At the DFT-LDA level, a (110) superlattice of rutile TiO2 and HfO2 (1 and 3 cation planes in turn, stress-free, space group Pm, the ideal rutile cell's axes a ≤ b) (remark: not checked against measurements; undoped rutile TiO2 comes out much too soft) shows a mean polar off-centring of titanium along the a axis of 0.134 angstrom, a site-averaged Ti polar displacement δ_b of 0.134 angstrom and a mean Ti polar displacement ⟨u_c⟩ of 0.063 angstrom.
According to r2SCAN+rVV10, a TiO₂/ZrO₂ superlattice (rutile phase, (100) stacking) (repeat unit of 3 + 3 cation layers, cell fully relaxed in P2, parent rutile coordinate system) (remark: not checked against measurements; undoped rutile TiO2 comes out much too soft) has a mean polar off-centring of titanium along the a axis of 0.000 angstrom, a site-averaged Ti polar displacement δ_b of 0.000 angstrom and a mean Ti polar displacement ⟨u_c⟩ of 0.223 angstrom.
At the r2SCAN+rVV10 level, perovskite BaTiO₃:Zr (4 Zr_Ti per 8 f.u.) (Cc (No. 9), one stress-free SQS cell, pseudocubic setting with a ≤ b ≤ c) (remark: not checked against measurements; includes local shifts around the defects) shows a mean polar off-centring of titanium along the a axis of 0.077 angstrom, a site-averaged Ti polar displacement δ_b of 0.091 angstrom and a mean Ti polar displacement ⟨u_c⟩ of 0.091 angstrom.
At the r2SCAN+rVV10 level, rutile TiO2 with 1 Be for Ti and 1 O vacancy in 16 formula units (lowest arrangement found, stress-free, space group P1, the ideal rutile cell's axes a ≤ b) (remark: not checked against measurements; the rutile cell is partly reconstructed; the rutile cell can't hold a distortion that may lower it; undoped rutile TiO2 comes out much too soft; includes local shifts around the defects) shows a mean polar off-centring of titanium along the a axis of 0.003 angstrom, a site-averaged Ti polar displacement δ_b of 0.006 angstrom and a mean Ti polar displacement ⟨u_c⟩ of 0.040 angstrom.
According to r2SCAN+rVV10, anatase TiO2 with 1 Sc for Ti and 1 interstitial H in 8 formula units (lowest arrangement found, stress-free, space group Cm, the ideal anatase cell's axes a ≤ b) (remark: not checked against measurements; includes local shifts around the defects) has a mean polar off-centring of titanium along the a axis of 0.026 angstrom, a site-averaged Ti polar displacement δ_b of 0.000 angstrom, a mean Ti polar displacement ⟨u_c⟩ of 0.012 angstrom and an ionic polarisation using formal charges of 2.5 μC/cm2.
According to DFT (PBEsol), rutile-type TiO₂ with 1 substitutional N on the O sublattice and 1 interstitial H per 8-formula-unit cell (most stable of the configurations tested, unstressed, monoclinic Cm, axes as in ideal rutile with a ≤ b) (remark: not checked against measurements; its symmetry isn't settled; undoped rutile TiO2 comes out much too soft; includes local shifts around the defects) has a mean polar off-centring of titanium along the a axis of 0.080 angstrom, a site-averaged Ti polar displacement δ_b of 0.032 angstrom and a mean Ti polar displacement ⟨u_c⟩ of 0.000 angstrom.
At the r2SCAN+rVV10 level, perovskite-phase SrTiO₃ with La occupying 1 of the Sr sites and Al occupying 1 of the Ti sites in 4 formula units (lowest-energy ordering found, film strained +3% biaxially in the (001) plane, symmetry P1, pseudocubic axes chosen so that a ≤ b) (remark: not checked against measurements; for one orientation of the dopants; omits the quantum motion that keeps real SrTiO3 non-polar; includes local shifts around the defects) shows a mean polar off-centring of titanium along the a axis of 0.073 angstrom, a site-averaged Ti polar displacement δ_b of 0.091 angstrom and a mean Ti polar displacement ⟨u_c⟩ of 0.004 angstrom.
According to DFT-LDA, rutile-phase TiO₂ containing 1 Al and 1 Ta in place of Ti atoms per 8 formula units (most stable configuration found, (101)-oriented film pseudomorphic on SnO₂, P1 symmetry, axes of the ideal rutile cell) (remark: not checked against measurements; for one orientation of the dopants; undoped rutile TiO2 comes out much too soft; includes local shifts around the defects) has a mean polar off-centring of titanium along the a axis of 0.037 angstrom, a site-averaged Ti polar displacement δ_b of 0.009 angstrom, a mean Ti polar displacement ⟨u_c⟩ of 0.013 angstrom and an ionic polarisation using formal charges of 5.0 μC/cm2.
According to DFT (PBEsol), perovskite BaTiO₃ with 2 substitutional Nb_Ti and 1 V_Ba in 8 formula units (stress-free monoclinic Cm phase, most stable ordering found, pseudocubic frame with a ≤ b ≤ c) (remark: not checked against measurements; includes local shifts around the defects) has a mean polar off-centring of titanium along the a axis of 0.073 angstrom, a site-averaged Ti polar displacement δ_b of 0.073 angstrom and a mean Ti polar displacement ⟨u_c⟩ of 0.114 angstrom.
According to r2SCAN+rVV10, rutile TiO2 ((100) film strained 50% of the way to the lattice of SnO2, space group Pnn2, the ideal rutile cell's axes) (remark: not checked against measurements; undoped rutile TiO2 comes out much too soft) has a mean polar off-centring of titanium along the a axis of 0.000 angstrom, a site-averaged Ti polar displacement δ_b of 0.000 angstrom and a mean Ti polar displacement ⟨u_c⟩ of 0.156 angstrom.
According to r2SCAN+rVV10, Y-doped CaTiO₃ perovskite with 1 Y on Ti sites and 1 interstitial hydrogen per 8 f.u. (most stable configuration found, fully relaxed, P1 symmetry, pseudocubic a ≤ b ≤ c) (remark: not checked against measurements; includes local shifts around the defects) has a mean polar off-centring of titanium along the a axis of 0.010 angstrom, a site-averaged Ti polar displacement δ_b of 0.004 angstrom and a mean Ti polar displacement ⟨u_c⟩ of 0.116 angstrom.
According to r2SCAN+rVV10, a (111) superlattice of perovskite SrTiO3 and CaZrO3 (2 and 2 cation planes in turn, stress-free, space group R3, pseudocubic axes a ≤ b ≤ c) (remark: not checked against measurements; omits the quantum motion that keeps real SrTiO3 non-polar) has a mean polar off-centring of titanium along the a axis of 0.097 angstrom, a site-averaged Ti polar displacement δ_b of 0.097 angstrom and a mean Ti polar displacement ⟨u_c⟩ of 0.097 angstrom.
At the r2SCAN+rVV10 level, perovskite BaTiO₃:Zr (2 Zr_Ti per 8 f.u.) (unstressed Cm phase, single quasi-random configuration, pseudocubic frame with a ≤ b ≤ c) (remark: not checked against measurements; includes local shifts around the defects) shows a mean polar off-centring of titanium along the a axis of 0.079 angstrom, a site-averaged Ti polar displacement δ_b of 0.079 angstrom and a mean Ti polar displacement ⟨u_c⟩ of 0.178 angstrom.
At the r2SCAN+rVV10 level, perovskite SrTiO₃:Ba (3 Ba_Sr per 4 f.u.) (lowest arrangement found, (001) film at 0% biaxial strain, space group Pm, pseudocubic axes a ≤ b) (remark: not checked against measurements; for one orientation of the dopants; omits the quantum motion that keeps real SrTiO3 non-polar; includes local shifts around the defects) shows a mean polar off-centring of titanium along the a axis of 0.092 angstrom, a site-averaged Ti polar displacement δ_b of 0.092 angstrom and a mean Ti polar displacement ⟨u_c⟩ of 0.091 angstrom.
According to DFT (PBEsol), a rutile cell of 8 TiO₂ formula units in which germanium replaces 1 of the titanium atoms (pseudomorphic (101) film on MoO₂, P1 symmetry, referred to the ideal rutile axes) (remark: not checked against measurements; undoped rutile TiO2 comes out much too soft; includes local shifts around the defects) has a mean polar off-centring of titanium along the a axis of 0.018 angstrom, a site-averaged Ti polar displacement δ_b of 0.028 angstrom and a mean Ti polar displacement ⟨u_c⟩ of 0.002 angstrom.
According to r2SCAN+rVV10, rutile TiO2 with 4 La for Ti and 2 O vacancies in 8 formula units (lowest arrangement found, stress-free, space group Cc, the ideal rutile cell's axes a ≤ b) (remark: not checked against measurements; the rutile cell is probably only metastable; the rutile cell is partly reconstructed; undoped rutile TiO2 comes out much too soft; includes local shifts around the defects) has a mean polar off-centring of titanium along the a axis of 0.007 angstrom, a site-averaged Ti polar displacement δ_b of 0.007 angstrom, a mean Ti polar displacement ⟨u_c⟩ of 0.158 angstrom and an ionic polarisation using formal charges of 28.8 μC/cm2.
According to r2SCAN+rVV10, rutile TiO2 with 2 Al for Ti and 1 O vacancy in 16 formula units (lowest arrangement found, (110) film at +2% biaxial strain, space group Cm, the ideal rutile cell's axes a ≤ b) (remark: not checked against measurements; the rutile cell can't hold a distortion that may lower it; for one orientation of the dopants; undoped rutile TiO2 comes out much too soft; includes local shifts around the defects) has a mean polar off-centring of titanium along the a axis of 0.036 angstrom, a site-averaged Ti polar displacement δ_b of 0.036 angstrom and a mean Ti polar displacement ⟨u_c⟩ of 0.056 angstrom.
At the r2SCAN+rVV10 level, a superlattice of alternating (111) layers of perovskite SrTiO₃ and CaHfO₃ (1 and 1 cation planes in turn, stress-free, space group Pc, pseudocubic axes a ≤ b ≤ c) (remark: not checked against measurements; omits the quantum motion that keeps real SrTiO3 non-polar) shows a mean polar off-centring of titanium along the a axis of 0.002 angstrom, a site-averaged Ti polar displacement δ_b of 0.007 angstrom and a mean Ti polar displacement ⟨u_c⟩ of 0.007 angstrom.
At the r2SCAN+rVV10 level, TiO₂ (anatase, 8 f.u.) with Gd on 1 of the Ti sites and F on 1 of the O sites (most stable configuration found, fully relaxed cell, Cm symmetry, parent anatase axes a ≤ b) (remark: not checked against measurements; includes local shifts around the defects) shows a mean polar off-centring of titanium along the a axis of 0.018 angstrom, a site-averaged Ti polar displacement δ_b of 0.000 angstrom and a mean Ti polar displacement ⟨u_c⟩ of 0.058 angstrom.
According to DFT (PBEsol), perovskite SrTiO₃:Ba (1 Ba_Sr per 4 f.u.) ((110) film at -2% biaxial strain, space group Pmm2, pseudocubic axes a ≤ b) (remark: not checked against measurements; functionals disagree on how polar it is; for one orientation of the dopants; omits the quantum motion that keeps real SrTiO3 non-polar; includes local shifts around the defects) has a mean polar off-centring of titanium along the a axis of 0.070 angstrom, a site-averaged Ti polar displacement δ_b of 0.070 angstrom and a mean Ti polar displacement ⟨u_c⟩ of 0.000 angstrom.
According to r2SCAN+rVV10, rutile TiO2 with 1 Si for Ti in 8 formula units ((101) film clamped to the lattice of SnO2, space group P1, the ideal rutile cell's axes) (remark: not checked against measurements; undoped rutile TiO2 comes out much too soft; includes local shifts around the defects) has a mean polar off-centring of titanium along the a axis of 0.029 angstrom, a site-averaged Ti polar displacement δ_b of 0.005 angstrom and a mean Ti polar displacement ⟨u_c⟩ of 0.000 angstrom.
At the r2SCAN+rVV10 level, perovskite CaTiO₃:Zr (3 Zr_Ti per 8 f.u.) (space group P1, single quasi-random configuration, relaxed stress-free cell, referred to pseudocubic axes a ≤ b ≤ c) (remark: not checked against measurements; includes local shifts around the defects) shows a mean polar off-centring of titanium along the a axis of 0.059 angstrom, a site-averaged Ti polar displacement δ_b of 0.022 angstrom and a mean Ti polar displacement ⟨u_c⟩ of 0.041 angstrom.
According to DFT-LDA, perovskite SrTiO3 with 2 Nd for Sr and 1 Sr vacancy in 4 formula units (lowest arrangement found, stress-free, space group Cm, pseudocubic axes a ≤ b ≤ c) (remark: not checked against measurements; omits the quantum motion that keeps real SrTiO3 non-polar; includes local shifts around the defects) has a mean polar off-centring of titanium along the a axis of 0.000 angstrom, a site-averaged Ti polar displacement δ_b of 0.022 angstrom and a mean Ti polar displacement ⟨u_c⟩ of 0.034 angstrom.
At the DFT (PBEsol) level, perovskite SrTiO₃:N,F (1 N_O + 1 F_O per 8 f.u.) (most stable configuration found, fully relaxed, P1 symmetry, pseudocubic a ≤ b ≤ c) (remark: not checked against measurements; functionals disagree on how polar it is; its symmetry isn't settled; omits the quantum motion that keeps real SrTiO3 non-polar; includes local shifts around the defects) shows a mean polar off-centring of titanium along the a axis of 0.004 angstrom, a site-averaged Ti polar displacement δ_b of 0.025 angstrom and a mean Ti polar displacement ⟨u_c⟩ of 0.072 angstrom.
According to r2SCAN+rVV10, Ruddlesden-Popper Sr₂TiO₄ with 2 La_Sr + 2 Sc_Ti in a supercell of 4 formula units (lowest arrangement found, stress-free, space group Pc, the ideal Ruddlesden-Popper cell's axes a ≤ b) (remark: not checked against measurements; includes local shifts around the defects) has a mean polar off-centring of titanium along the a axis of 0.014 angstrom, a site-averaged Ti polar displacement δ_b of 0.014 angstrom, a mean Ti polar displacement ⟨u_c⟩ of 0.078 angstrom and an ionic polarisation using formal charges of 5.8 μC/cm2.
According to DFT-LDA, a rutile TiO₂ supercell (12 formula units) containing 1 oxygen vacancy and 2 Al substituting for Ti (single SQS, zero stress, space group P1, ideal rutile axes with a ≤ b) (remark: not checked against measurements; undoped rutile TiO2 comes out much too soft; includes local shifts around the defects) has a mean polar off-centring of titanium along the a axis of 0.019 angstrom, a site-averaged Ti polar displacement δ_b of 0.019 angstrom and a mean Ti polar displacement ⟨u_c⟩ of 0.031 angstrom.
At the DFT-LDA level, rutile-phase TiO₂ containing 1 Mg and 2 Sb in place of Ti atoms per 8 formula units (stress-free orthorhombic cell (Imm2), most stable ordering examined, axes of the rutile prototype with a ≤ b) (remark: not checked against measurements; undoped rutile TiO2 comes out much too soft; includes local shifts around the defects) shows a mean polar off-centring of titanium along the a axis of 0.000 angstrom, a site-averaged Ti polar displacement δ_b of 0.000 angstrom and a mean Ti polar displacement ⟨u_c⟩ of 0.035 angstrom.
According to DFT (PBEsol), a (100) superlattice of rutile TiO2 and HfO2 (5 and 1 cation planes in turn, stress-free, space group P2, the ideal rutile cell's axes) (remark: not checked against measurements; the rutile cell can't hold a distortion that may lower it; functionals disagree on whether it's polar; undoped rutile TiO2 comes out much too soft) has a mean polar off-centring of titanium along the a axis of 0.000 angstrom, a site-averaged Ti polar displacement δ_b of 0.000 angstrom and a mean Ti polar displacement ⟨u_c⟩ of 0.113 angstrom.
According to DFT-LDA, rutile-phase TiO₂ containing 1 Ca and 2 Ta in place of Ti atoms per 16 formula units (lowest-energy configuration found, relaxed to zero stress, space group P1, parent rutile axes with a ≤ b) (remark: not checked against measurements; the rutile cell can't hold a distortion that may lower it; functionals disagree on how polar it is; undoped rutile TiO2 comes out much too soft; includes local shifts around the defects) has a mean polar off-centring of titanium along the a axis of 0.012 angstrom, a site-averaged Ti polar displacement δ_b of 0.011 angstrom and a mean Ti polar displacement ⟨u_c⟩ of 0.021 angstrom.
According to DFT-LDA, rutile TiO2 with 1 Dy for Ti and 1 F for O in 8 formula units (lowest arrangement found, stress-free, space group Cm, the ideal rutile cell's axes a ≤ b) (remark: not checked against measurements; its symmetry isn't settled; undoped rutile TiO2 comes out much too soft; includes local shifts around the defects) has a mean polar off-centring of titanium along the a axis of 0.042 angstrom, a site-averaged Ti polar displacement δ_b of 0.042 angstrom and a mean Ti polar displacement ⟨u_c⟩ of 0.005 angstrom.
According to DFT-LDA, anatase TiO₂ co-doped with 1 La substituting for Ti and 1 interstitial Li per 8 formula units (minimum-energy configuration among those examined, symmetry P1, at zero applied stress, ideal anatase axes ordered a ≤ b) (remark: not checked against measurements; includes local shifts around the defects) has a mean polar off-centring of titanium along the a axis of 0.016 angstrom, a site-averaged Ti polar displacement δ_b of 0.022 angstrom and a mean Ti polar displacement ⟨u_c⟩ of 0.071 angstrom.
At the DFT (PBEsol) level, a superlattice of alternating (111) layers of perovskite SrTiO₃ and BaTiO₃ (alternating 1 and 3 cation layers, zero stress, space group R3m, pseudocubic axes with a ≤ b ≤ c) (remark: not checked against measurements; omits the quantum motion that keeps real SrTiO3 non-polar) shows a mean polar off-centring of titanium along the a axis of 0.089 angstrom, a site-averaged Ti polar displacement δ_b of 0.089 angstrom and a mean Ti polar displacement ⟨u_c⟩ of 0.090 angstrom.